DFT results

[PBEsol+D3] In2TeSe (No. 156): formation energy from the elements = -0.37 eV per atom
[r2SCAN+rVV10] Zr2TaTe6 (No. 12) (remark: doubtful: it includes the strain energy of another functional's geometry): formation energy from the elements = -0.81 eV per atom
[PBEsol] Zn2TeSO8 (No. 115): formation energy from the elements = -1.17 eV per atom
[PET-MAD-S 1.6 (machine-learned potential)] TaTi4W5 (No. 123): formation energy from the elements = 0.00 eV per atom
[r2SCAN-L] K2AlGaSe4 (P1) (remark: doubtful: it includes the strain energy of another functional's geometry): formation energy from the elements = -1.15 eV per atom
[HSE06] MnFe3Co2Pd4 (Pmm2) (remark: doubtful: it includes the strain energy of another functional's geometry): formation energy from the elements = -0.26 eV per atom
[r²SCAN] GeScGaTe4, 2D form: formation energy from the elements = -0.55 eV per atom
[r²SCAN] Ti5Mo4Al (No. 123): formation energy from the elements = -0.15 eV per atom